formula	space group	method	result
KZn2Sb2	I4/mmm	r2SCAN+rVV10	density 5.08 g/cm³; energy above competing phases 7 meV/atom; cohesive energy 2.29 eV/atom; states at Fermi level 0.20 per eV per atom
C2 O6 Pb1 Rb2	R-3m, No. 166	r2SCAN	density 4.67 g/cm³; energy above competing phases 8 meV/atom; cohesive energy 5.02 eV/atom